DFT (PBEsol) run on Y2Pt4GaPb(10-13) slab in #164 finished: surface energy = 1.25 J/m²